Calculated properties

When ordered Sn0.125Si0.875C in Cm (strained +1.5% in shear between [001] and [010]) is calculated with r²SCAN, the hole mass (harmonic mean over directions) is 0.684 m_e, the energy relative to the unstrained cell is 1.389 meV/atom and the shear stress is 2.706 GPa. When ordered W0.5Mo0.5S1.5Se0.5 in R3m (-3% (0001) biaxial strain) is calculated with GFN1-xTB (tight binding), the hole mass (harmonic mean over directions) is 1.334 m_e.